formula & space group & functional & result \\
\hline
Ta6MnAl & Pm-3 & r²SCAN & D(E$_F$) with spin-orbit interaction 0.69 per eV per atom; atomization energy per atom with SOC 6.59 eV/atom \\
PdPt3Cu2 & Fddd & r²SCAN & per-atom electron population of the occupied Pd(4d) states 9.4; occupied Pd 4d band centre relative to E$_F$ -2.59 eV; per-atom electron population of the occupied Pt(5d) states 9.0; occupied Pt 5d band centre relative to E$_F$ -3.35 eV; per-atom electron population of the occupied Cu(3d) states 9.8; occupied Cu 3d band centre relative to E$_F$ -2.19 eV \\
orthorhombic FeCoCuGe$_2$ & Pmma & r²SCAN & net magnetization 0.00 μB per atom \\
cubic MgNiRuIn & F$\bar{4}$3m & r²SCAN & g(E$_F$) 0.44 per eV per atom \\